Simulation summary

According to rev-vdW-DF2//r2SCAN+rVV10, the reaction Ge2H6(g) → GeH3* + GeH3* (dissociative adsorption) at the two atoms of one dimer (bare Si and bare Si) on Cl/Si(001)-(2×1), Cl-covered everywhere but the reaction site (2.36 nm² cell) (remark: r2SCAN+rVV10 missed its lab check on barriers; a lower path may exist) has an activation energy with respect to the adsorbed reactant of 0.87 eV, a relative energy of the transition state (zero = separated reactants) of 0.08 eV and an activation energy of the reverse reaction of 2.53 eV.
At the PBE0-D3(BJ) on r2SCAN+rVV10 geometries level, the reaction Si-O + HF → Si-F + H-O of one molecule with one Si-O bond in amorphous Zn2SiO4 (at one 1.65 Å bond picked as typical, with the attacked Si bonded to 4 O, and the leaving O to 1 Si and 2 Zn at angles of 117° and 134° to the bond) (remark: barely checked against measurements; a learned potential made the glass; other bonds change too; probably about 0.2 eV too low, to judge by coupled cluster on molecules; the search is unsure in glasses with a metal; the highest of 3 saddles; includes the molecule's move from another atom, where it may react more easily) shows an activation energy E$_a$ from the lowest-energy pre-reaction state at the bond of 1.01 eV.